First-principles data

Formula; System; Functional; Remark; Result
hydroxylated α-cristobalite SiO2(101) with 4.9 single silanols per nm²; reaction O-H* + SiPh(OMe)3 → O-Si(OMe)3* + C6H6 (first ligand exchange), 1.63 nm² slab cell; r2SCAN+rVV10; this method missed its lab check on barriers; "activation energy from the adsorbed state 1.66 eV; energy of the transition state above the separated reactants 0.51 eV; ΔE‡_rev (adsorbed products) 2.76 eV; overall activation energy, largest rise from any state to a later one, with desorption included 1.66 eV"
otherwise H-terminated Si(001)-(2×1) with rebonded SB steps; reaction SiH4(g) → SiH3* + H* (dissociative adsorption) at two neighbouring rebonded atoms at a step's foot (bare Si and bare Si), 4.73 nm² slab cell; r2SCAN+rVV10; this method missed its lab check on barriers; "activation energy from the adsorbed state 0.12 eV; energy of the transition state above the separated reactants -0.09 eV; reverse activation energy 2.40 eV; effective energy barrier (largest climb from any state to any later state on the path) 0.12 eV"